DFT results

## near-interface Si vacancy with added H at HfO2 on Si(001), 3.1 Å beneath the top (001) surface of Si in contact with HfO2, interface 1
HSE06 hybrid DFT results
remark: one site in one model; not checked against measurements
E_bind of H (isolated-atom reference, positive = stable against loss of the atom), same charge -1 with and without the atom: 3.09 eV
E_bind of H (isolated-atom reference, positive = stable against loss of the atom), same charge -2 with and without the atom: 2.60 eV
binding energy relative to an isolated H atom with the Fermi level at the Si conduction band minimum (positive = bound): 2.90 eV

## N_Si–H complex near the SiO2/Si(001) interface (model 2), located in Si, interface 1 at a distance of 3.1 Å
HISS results
remark: one site in one model; not checked against measurements
E_bind of H (isolated-atom reference, positive = stable against loss of the atom), same charge 0 with and without the atom: 3.19 eV
H detachment energy to a free atom (electron chemical potential at the Si valence band top, positive if bound): 2.90 eV
hydrogen binding energy referenced to the free atom for a Fermi level in the middle of the silicon band gap (positive when bound): 3.19 eV
binding energy relative to an isolated H atom with the Fermi level at the Si conduction band minimum (positive = bound): 3.01 eV

## oxygen vacancy with an added hydrogen atom near the interface of SiO2 deposited on GaN(1-100), a-SiO2 side of interface 1, d = 0.7 Å
HISS results
remark: one site in one model; the passivant doesn't stay bonded at the defect; its depth differs with its charge; not checked against measurements
E_bind of H (isolated-atom reference, positive = stable against loss of the atom), same charge +2 with and without the atom: 3.32 eV

## Si vacancy with added H near the interface of pseudomorphic Si0.5Ge0.5 on Si(001), located in Si, interface 1 at a distance of 3.4 Å
HISS results
remark: one site in one model; the defect moves or rebonds away from this site; not checked against measurements
E_bind of H (isolated-atom reference, positive = stable against loss of the atom), same charge -1 with and without the atom: 3.15 eV
Eb vs. free H atom (EF = Ev + Eg/2 in Si0.5Ge0.5, > 0 if bound): 3.25 eV

## a Si dangling bond (backed by two Si and one O) with added H near the interface of SiO2 on Si0.75Ge0.25(001) strained to Si, 0.8 Å into the Si0.75Ge0.25 from interface 2
r2SCAN meta-GGA results
remark: one site in one model; a lower structure may be missing; the same calculation in HSE06 missed its lab check
E_bind of H (isolated-atom reference, positive = stable against loss of the atom), same charge 0 with and without the atom: 3.36 eV
energy released on binding a free H atom when EF lies at the top of the Si0.75Ge0.25 valence band: 3.30 eV
Eb vs. free H atom (EF = Ev + Eg/2 in Si0.75Ge0.25, > 0 if bound): 3.36 eV
Eb vs. free H atom (EF = Ec of Si0.75Ge0.25, > 0 if bound): 3.36 eV

## carbon on the oxygen site with added hydrogen near the interface of a-Al2O3 on a-InGaZnO4, a-InGaZnO4 side of interface 1, d = 1.2 Å
HSE06 hybrid DFT results
remark: one site in one model; includes a wider rearrangement of the stack; the passivant doesn't stay bonded at the defect; its depth differs with its charge; not checked against measurements
dissociation energy for release of a free H atom, EF = E_CBM of a-InGaZnO4: 3.16 eV

## carbon on the oxygen site with added hydrogen near the interface of a-HfO2 on a-In3GaZn2O8, a-In3GaZn2O8 side of interface 1, d = 0.5 Å
HISS results
remark: one site in one model; the defect moves or rebonds away from this site; the passivant doesn't stay bonded at the defect; not checked against measurements
binding energy Eb referenced to an isolated H atom, positive for a bound state, for the Fermi level at the valence band maximum of amorphous In3GaZn2O8: 5.29 eV
binding energy of H relative to a free H atom (positive if bound), Fermi level at midgap of amorphous In3GaZn2O8: 3.70 eV

## N on O's site with added H near the interface of amorphous SiO2 on amorphous InGaZnO4, 6.3 Å into the amorphous InGaZnO4 from interface 2
HISS results
remark: one site in one model; not checked against measurements
E_bind of H (isolated-atom reference, positive = stable against loss of the atom), same charge 0 with and without the atom: 4.32 eV
dissociation energy for release of a free H atom, EF = E_CBM of a-InGaZnO4: 3.50 eV